the reaction CH3CH2I* → CH2CH2I* + H* on Rh(111) precovered with 1.9 acac per nm², 1.57 nm² cell, acac: acetylacetonate | r²SCAN+rVV10//rev-vdW-DF2 (remark: the same calculation in rev-vdW-DF2 missed its lab check on clean surfaces' barriers; any barrier to entering the layer is left out; the slab's lower magnetic state isn't used) | energy of the transition state relative to the gas-phase reactant -0.45 eV
CH3OH* → CH2OH* + H* on Ru(10-15) precovered with 1.2 dmpd nm⁻², 1.69 nm² cell, dmpd: 2,4-dimethylpentadienyl | r²SCAN+rVV10//rev-vdW-DF2 (remark: the same calculation in rev-vdW-DF2 missed its lab check on clean surfaces' barriers; any barrier to entering the layer is left out) | energy of the transition state relative to the gas-phase reactant -0.53 eV